DFT results

Q: What does r2SCAN give for a substitutional nitrogen impurity (N_O) in low-density (5.53 g cm⁻³) amorphous InGaZnO$_{4}$ (O site with Ga–O = 1.86 Å, Zn–O = 1.96 Å and In–O = 2.11 Å before defect formation) (remark: a learned potential made the glass; not checked against measurements, and a related check on crystals missed; one site in one model)?
A: The O vacancy filling energy relative to ½N$_{2}$ (q = 0 empty, q = -1 filled, E$_{F}$ at the CBM, negative if exothermic) is 0.19 eV and the O vacancy filling energy relative to ½N$_{2}$ (q = +2 empty, q = -1 filled, E$_{F}$ at the CBM, negative if exothermic) is 0.42 eV.